Computed values

HfTi5N6 (P-1), Pb substituting for Ti (site 1 of 3), 1 in 15
functional: PBE
density of states within about 0.4 eV of the Fermi level: 0.419 states/eV per atom

ZnNi2O4 (I4_1/a), Ga-for-Zn substitution, 1 out of 4
functional: PBEsol
density of states within about 0.4 eV of the Fermi level: 0.509 states/eV per atom
spin polarisation near the Fermi level: 85.73 %
net spin moment of the cell: 8.997 μB
largest spin moment on one atom: 0.860 μB

TaVS4 (P-6m2), Nb-for-Ta substitution, 1 out of 4
functional: PBE+D3(BJ)
density of states within about 0.4 eV of the Fermi level: 0.535 states/eV per atom
spin polarisation near the Fermi level: -14.02 %
net spin moment of the cell: 3.724 μB
largest spin moment on one atom: 0.813 μB

TiNbN2 (P4/mmm)
functional: LDA (VWN)
density of states within about 0.4 eV of the Fermi level: 0.450 states/eV per atom

Nb2OSi (C2)
functional: r²SCAN
density of states within about 0.4 eV of the Fermi level: 0.402 states/eV per atom

TaWS3Te (P3m1), neutral Te-on-W antisite defect, cell size N_atoms = 24
functional: LDA
density of states within about 0.4 eV of the Fermi level: 0.488 states/eV per atom

Ga4Al2Sb2PN3 (Pm)
functional: PBEsol
density of states within about 0.4 eV of the Fermi level: 0.225 states/eV per atom

9R Li (R-3m), Cd at a substitutional site (site 1 of 2), 1 out of 48
functional: PBEsol
density of states within about 0.4 eV of the Fermi level: 0.463 states/eV per atom

W3MoTe8 (Pm)
functional: PBE
density of states within about 0.4 eV of the Fermi level: 0.305 states/eV per atom

CoNi2Fe (P4/mmm)
functional: LDA
density of states within about 0.4 eV of the Fermi level: 0.970 states/eV per atom
spin polarisation near the Fermi level: -45.88 %
largest spin moment on one atom: 2.682 μB

WTiTe2Se2, two-dimensional crystal
functional: PBE
density of states within about 0.4 eV of the Fermi level: 0.636 states/eV per atom
energy of mixing from WTiTe4 and WTiSe4 as such sheets: -5.639 meV/atom

Zr5Al2C3 (R-3m), Ta-for-Zr substitution (site 1 of 3), 20% Ta-doped
functional: PBE
density of states within about 0.4 eV of the Fermi level: 0.344 states/eV per atom